{"compound": "4H-SiC", "space_group": "P63mc", "system": "Gd on C's site, on the 2a site with 4 Si neighbours at a mean 1.89 Å", "method": "HSE06", "dNN(Gd–C) at q = +5 [Å]": 2.51, "Gd off-site displacement, q = +5 [Å]": 1.00, "dNN(Gd–C) at q = +4 [Å]": 2.49, "Gd off-site displacement, q = +4 [Å]": 0.99, "dNN(Gd–Si) at q = +3 [Å]": 2.36, "Gd off-site displacement, q = +3 [Å]": 1.00}